DFT results

With transition-state theory on rev-vdW-DF2//r2SCAN+rVV10, we obtain for MoO2Cl2 adsorbed on a full inhibitor layer of (diethylamino)trimethylsilane (bound by SiMe3(NEt2) + H* → SiC3H9* + C4H11N; 2.8 per nm²), less one molecule per cell, on amorphous SiO2 with 4.1 OH per 100 Å² of surface (supercell area 1.45 nm², p_gas = 10 Pa) (remark: not checked against measurements; one patch of a glass that a learned potential made; the slab has a lower form; with estimated vibrations) a log10 of the equilibrium fractional coverage by the intact molecule, ignoring reactions (400 °C) of -10.2.

Calculations on nickel (111) surface, bare before adsorption, with 9.6 × 10¹⁴ Cl atoms/cm² adsorbed (0.62 nm^2 surface supercell) with rev-vdW-DF2//r2SCAN+rVV10 (remark: r2SCAN+rVV10 missed its lab check on level shifts) yield a work function of 5.57 eV and a change in work function from the unmodified surface of 0.23 eV.

Calculations on the reaction Mg(OCH3)* + CH3OH(g) → Mg(OCH3)2* + H* (on O) at a top Mg atom (originally bonded to 5 O) on unpassivated MgO(100) surface (1.41 nm^2 surface supercell) with RPBE//r2SCAN+rVV10 (remark: not checked against measurements; a state may be metastable) yield a reaction energy of the ligand's uptake of -0.74 eV.

With rev-vdW-DF2, we obtain for Rh(acac)(CO)2 adsorbed on Rh(111) precovered with 5.1 O per nm² (1.57 nm² cell, acac: acetylacetonate) a net Bader charge on the adsorbate of -0.03 e, a work function change on adsorption of -0.66 eV and a highest harmonic wavenumber of the adsorbate of 3063 cm-1.

Calculations on an O atom (bonded to 3 In and 1 Ga; 2.84 Å from the defect) at an O vacancy holding one H (charge +1; as H on metal; the missing O was bonded to 2 In and 1 Ga; nearest metals In at 2.0 Å, In at 2.1 Å, Ga at 2.8 Å, In at 3.1 Å and Ga at 3.2 Å) in amorphous InGaO_x (In/Ga = 2/1) with LAK on r2SCAN geometries (remark: such values missed their lab check; a learned potential made the glass; includes a lasting rearrangement of the glass) yield a quadrupole coupling C_Q of ¹⁷O of 2.16 MHz.

Calculations on an O atom (bonded to 3 In; 3.64 Å from the defect) at an O vacancy holding two H (charge 0; as two H on metals; the missing O was bonded to 4 In; nearest metals In at 2.0 Å, In at 2.1 Å, In at 2.9 Å, In at 3.2 Å and In at 3.6 Å) in amorphous In2O3 with LAK on r2SCAN geometries (remark: such values missed their lab check; a learned potential made the glass; the structure isn't a minimum in HSE06) yield a quadrupole coupling C_Q of ¹⁷O of 4.77 MHz.

Calculations on an N vacancy in a TiN(001)/amorphous Ta2O5/TiN(001) stack (in the electrode, 4.2 Å from interface 1, coordinated by 6 Ti, 8.6×10¹³ cm⁻²) with PBEsol (remark: one site in one model; not checked against measurements) yield a formation energy at the electrode's Fermi level (against N2 molecules) of 2.71 eV.

Calculations on C at the Σ9 (114)[1-10] symmetric tilt grain boundary in bcc W (one solute atom per 0.85 nm²) with r2SCAN (remark: not checked against measurements) yield a free-surface segregation energy from an interstitial site in bulk W (negative if bound) (solute left where the cleavage finds it) of -2.89 eV.

With r2SCAN, we obtain for a substitutional Co impurity at the W site in WSi2 (space group #139) (remark: it's magnetic in only some functionals) a relaxation volume (225-site supercell) of -2.9 Å³, a distance from the defect atom to the nearest Si atom of 2.59 Å, a Bader charge of the Co defect atom of 0.02 e and a local magnetic moment of the Co defect atom along the cell's of 1.37 μB.

With HSE06 ΔSCF, we obtain for an O atom (bonded to 1 C at 1.44 Å and 1 Si at 1.63 Å with an angle of 133°; 0.7 Å into the amorphous SiO2 from the interface at the C face (000-1) of 4H-SiC) in a stack of nitrided SiO2 on the (0001) and (000-1) faces of 4H-SiC (remark: atoms' shifts narrowly missed their lab check; one small model of the interface) a core-level O 1s binding-energy shift (relative to the mean line inside the amorphous SiO2) of -0.31 eV.

Calculations on gaseous NbF2Cl3 (name: trichlorodifluoroniobium) with ωB97M-V//ωB97X-D3(BJ) yield a change in the cation's energy on relaxing from the neutral's geometry of -1.74 eV and a change in the anion's energy on relaxing from the neutral's geometry of -1.13 eV.

With scalar-relativistic PBE0, we obtain for an isolated pair of neutral Br and Ir atoms (lowest electronic state found, relative to the separate atoms) (remark: not checked against measurements) an interaction energy (0.35 Å apart) of 9187.7 eV, an interaction energy (0.4 Å apart) of 6308.9 eV, an interaction energy (0.45 Å apart) of 4451.2 eV, an interaction energy (0.5 Å apart) of 3172.4 eV, an interaction energy (0.6 Å apart) of 1662.1 eV and an interaction energy (0.7 Å apart) of 939.2 eV.

Calculations on ZnO (P63mc) at a doping level of 1.2×10²¹ cm⁻³ (2.78% substitution of Zn by Y) (periodic charge-neutral doping, pristine r2SCAN lattice constants, SOC not included) with LAK on r2SCAN geometries (remark: the same calculation in HSE06 missed its lab check) yield a calculated change in the band gap (undoped host with as many electrons in jellium) of -0.009 eV, a rise of the absorption edge (undoped host with as many electrons in jellium) of 1.313 eV, an optical effective mass (undoped host with as many electrons in jellium) of 0.469 m_e and a unscreened plasma energy (undoped host with as many electrons in jellium) of 1.86 eV.

With ωB97M-V//ωB97X-D3(BJ), we obtain for the gas-phase dissociative electron attachment e⁻ + SnH(NMe2) → SnH⁻ + NMe2 (remark: not checked against measurements) a thermochemical threshold energy at 0 K of 1.56 eV.

With transition-state theory on optB88-vdW//r2SCAN+rVV10, we obtain for Mo(C6H6)2 adsorbed on a full inhibitor layer of aniline (bound by aniline → C6H6N* + ½ H2; 2.6 per nm²), less one molecule per cell, on bare Mo(110) (1.54 nm² cell, gas at 10 Pa) (remark: not checked against measurements; a structure isn't fully relaxed; with estimated vibrations) a log10 of the equilibrium fractional coverage by the intact molecule, ignoring reactions (250 °C) of -0.5.

Calculations on CH3N(CH)CH2CH2N(CH2)CH3* → CH3N(C)CH2CH2N(CH2)CH3* + H* on Al/Co-terminated CoAl(110) with RPBE//rev-vdW-DF2 yield an activation barrier from the adsorbed reactant of 0.12 eV.

Calculations on the recoil ejection of SiF from the surface of Si0.5Ge0.5(100)-(2×1), with one H on each dimer atom, then modified (H replaced by F: 1.6 per nm²) (kick along the outward normal to the group SiF as a whole, which has 3 Si-Ge bonds to the surface and whose Si lies 1.53 Å below the highest atom, 1.22 nm² cell at 0 K, one trajectory after a recoil of 7.469 eV) with r2SCAN molecular dynamics yield a gain in potential energy (at 110.8 fs) of 5.78 eV, a gain in potential energy (at 139.3 fs) of 6.04 eV and a gain in potential energy (at 173.8 fs) of 6.19 eV.

Calculations on gaseous Si(CH3)3(OC(CH3)(CHC(CH3)(O))) (10 Pa in 100 Pa of N2) with unimolecular rate theory on ωB97M-V//PBE0-D3(BJ) (remark: this method missed its lab check on main-group rates; faster routes may be missing) yield a log10 of an upper bound on the total one-step unimolecular decomposition rate in s⁻¹ (100 °C) of -28.7, a log10 of an upper bound on the total one-step unimolecular decomposition rate in s⁻¹ (200 °C) of -19.6, a log10 of an upper bound on the total one-step unimolecular decomposition rate in s⁻¹ (300 °C) of -13.1, a log10 of an upper bound on the total one-step unimolecular decomposition rate in s⁻¹ (400 °C) of -8.3 and a temperature at which an upper bound on the total one-step unimolecular decomposition rate reaches 0.01 s⁻¹ of 600 °C.

With HSE06 on r2SCAN+rVV10 geometries, we obtain for Al-doped polar orthorhombic HfO2 (Pca2₁) with Al on 6.25% of cation sites and charge-compensating vacancies on 1.56% of O sites (lattice-matched to the polar phase's (001) plane under +1% biaxial strain, own minimum-energy orientation, cation disorder from a single Hf30Al2O63 SQS) (remark: not checked against measurements) a highest filled level relative to the polar Pca21 film's (aligned at the anions) of -0.01 eV and a lowest empty level relative to the polar Pca21 film's (aligned at the anions) of 0.01 eV.

Calculations on the P–C complex (P_Si–C_i) in 4H-SiC (4H polytype, charge 0, spin 1/2, on the hexagonal site of Si, about Cs symmetry, nucleus: P with 4 C at 1.67 to 1.82 Å, part of the defect, 1.67 Å from the atom with the most spin) with DD-PBE0 on HSE06 geometries (remark: the isotropic part lacks core polarization) yield an isotropic ³¹P hyperfine coupling a of -52.2 MHz and an axial ³¹P hyperfine coupling b (A∥ = a + 2b) of -3.74 MHz.

Calculations on the Sn–O complex (Sn_In–O_i) in ZnGaInO4 (space group #10) (row-ordered Ga/Zn, charge state +1, at the In site coordinated by 6 O (2.15–2.21 Å) and the O site coordinated by 1 Ga (1.94 Å) and 3 In (2.21–2.23 Å)) with r2SCAN (remark: such values missed their lab check, which had only other elements) yield an initial-state In 3d binding-energy shift from the perfect crystal (one atom 2.6 Å from the defect's centre) of 0.34 eV, an initial-state Ga 2p binding-energy shift from the perfect crystal (one atom 2.8 Å from the defect's centre) of 0.20 eV and an initial-state In 3d binding-energy shift from the perfect crystal (one atom 2.9 Å from the defect's centre) of 0.40 eV.

With r2SCAN+rVV10, we obtain for the reaction Ni(CH3CN)* + CH3CN(g) → Ni(CH3CN)2* at a top Ni atom (originally bonded to 5 Cl) on NiCl2(10-14) slab (1.44 nm^2 surface supercell) (remark: not checked against measurements) a reaction energy of the ligand's uptake of 0.11 eV.

With RPBE on r2SCAN geometries, we obtain for Zr on Cu's site in CuAl2 (space group I4/mcm) (remark: not checked against measurements) a solution energy (against bulk Zr and bulk Cu) of 1.48 eV.

With optB88-vdW//rev-vdW-DF2, we obtain for CH3O_ads → HCHO_ads + H_ads on aluminum-terminated Al3Ti(110) (remark: not checked against measurements) a reaction energy (each species adsorbed separately) of 0.82 eV.

With transition-state theory on r2SCAN+rVV10 (no better than guessing on published processes), we obtain for the initial uptake of bis(ethylcyclopentadienyl)ruthenium after the inhibitor hexamethyldisilazane (100 Pa; a full layer wherever it stays) on bare Cu(111) versus methylated amorphous SiO2 (a model of SiOCH), with 2.8 Si-CH3 and 1.4 OH per nm² (precursor at 10 Pa) (remark: this method missed its lab check on sticking probabilities; first steps on ideal surfaces, not a film's selectivity; one patch of a glass that a learned potential made; the slab may have a lower form; this approach missed its lab check on selectivity; uptake on Cu(111) may be too high) a log10 of the uptake rate on Cu(111) over that on SiOCH (250 °C) of 21.1 and a log10 of the uptake rate on Cu(111) over that on SiOCH (350 °C) of 17.1.

With PBEsol, we obtain for Cs (space group Im-3m) a lattice constant a of 6.009 Å. When it is measured, a = 6.079 Å (bcc).

Calculations on gas-phase PtBr3 fragmenting into PtBr2 and atomic bromine with B2GP-PLYP-D3(BJ)//ωB97X-D3(BJ) (remark: not checked against measurements) yield a bond dissociation energy at 0 K of 1.72 eV.

With a mean-field microkinetic model on r2SCAN+rVV10//rev-vdW-DF2 (worse than guessing on published processes), we obtain for thermal ALD of Ir on Ir(111) using IrCl3 and B2H6 (doses: 10 Pa for 2 s then 100 Pa for 10 s, with 5 s purges) (remark: this model missed its lab check; saturation is unsure, as dense layers rebuild the surface; self-limited growth) a net Ir growth per cycle (200 °C) of 24 atoms/nm² and a net Ir growth per cycle (300 °C) of 25 atoms/nm².

Calculations on the (41-51) twin grain boundary in WC-structured WC with r2SCAN yield a radius of the largest interstitial hole, to the nearest nucleus of 2.18 Å.

With PBEsol on rescaled r2SCAN geometries, we obtain for a free-standing (100) slab, 0.73 nm thick, of RuSi (space group #221) (atomic layers: 5, termination: Si on both faces) a largest atomic magnetic moment of 0.12 μB, a lowest atomic magnetic moment (negative if opposed to the largest) of 0.00 μB and a net sum of the atomic magnetic moments (per 5-atom cell) of 0.42 μB.

With ωB97M-V//r2SCAN+rVV10, we obtain for the reaction Al(C2H5)2* + F* + Zn(C2H5)2(g) → Al(C2H5)3* + ZnF(C2H5)(g) at a top Al atom (originally bonded to 2 O and 2 F) on amorphous Al2O3 with 7.2 F per nm² (1.11 nm² cell) (remark: not checked against measurements; a state may be metastable; one patch of a glass that a learned potential made; the surface is metastable, as it has a lower form) a reaction energy of the ligand's uptake of 2.14 eV.

Calculations on the gas-phase reaction Hf(tBu)(OMe)3 → Hf(OMe)3 + tBu with PBE0-D3(BJ) (remark: not checked against measurements) yield a bond dissociation enthalpy at 298 K of 254.4 kJ/mol and a reaction entropy at 298 K and 1 bar of 224 J/(mol K).